{"formula": "trigonal SnSi2", "sg": "P3m1", "case": "(11-20)-oriented surface, d_slab = 4.1 Å, hydrogen termination", "xc": "PW91", "computed VBM–CBM gap [eV]": 2.02}
{"formula": "zinc-blende AlP", "sg": "F-43m", "case": "neutral Al vacancy, 54-atom cell, P-rich", "xc": "LDA", "remark": "doubtful: it includes the strain energy of another functional's geometry", "defect formation energy [eV]": 3.98}
{"formula": "hexagonal NbSeTe", "sg": "P63mc", "case": "2D sheet, layer count 1", "xc": "rev-vdW-DF2", "computed VBM–CBM gap [eV]": 0.00}
{"formula": "cubic zirconium mononitride", "case": "(001)-oriented surface, film thickness 11.5 Å", "measured": "ZrN (Fm-3m): work function 3.9 eV", "xc": "GGA-PBE", "vacuum work function [eV]": 2.35}
{"formula": "trigonal ordered Mg2Ge0.5Sn0.5O4", "sg": "P3m1", "case": "Mg-site Ag (site 2 of 2), 1 of 8 replaced", "xc": "LAK", "remark": "doubtful: it includes the strain energy of another functional's geometry", "ΔE_sub [eV]": 6.07}
{"formula": "Al5P3Sb2", "sg": "I-4m2", "xc": "PET-OMat-S+D3(BJ) (machine-learned potential)", "remark": "without LO-TO splitting", "maximum zone-center phonon frequency (no LO-TO splitting) [cm-1]": 430}
{"formula": "monoclinic Al6Sb5P", "sg": "Cm", "xc": "GGA-PBEsol", "remark": "doubtful: it includes the strain energy of another functional's geometry", "ΔE_f [eV per atom]": -0.17}
{"formula": "pyrite-type ZnSe2", "sg": "Pa-3", "case": "(110) surface, 4.5 Å film", "xc": "GGA-PBE", "EA [eV]": 4.28}